K3Mn4O8 (C2/m) / r2SCAN / largest atomic moment 3.25 μB / magnetisation 0.42 T / lead of parallel spins over the best other order -38 meV per magnetic atom
tetragonal MgTi2VPd2 intermetallic (P4/mmm) / r2SCAN / formation energy -0.48 eV/atom
tetragonal manganese(II) oxide (P4_2/mnm) / r2SCAN / density 4.35 g/cm³ / energy above competing phases 36 meV/atom / cohesive energy 4.90 eV/atom; vs observed: MnO (Fm-3m): density = 5.39 g/cm³ (single crystal, 298 K), cohesive energy = 915.1 kJ/mol (298 K)
orthorhombic cesium zinc sulfide Cs2Zn3S4 (C222) / r2SCAN / density 4.26 g/cm³ / energy above competing phases 38 meV/atom / cohesive energy 3.09 eV/atom; vs observed: Cs2Zn3S4 (Cs2Mn3S4 type, Ibam): density = 4.22 g/cm³ (directly measured density)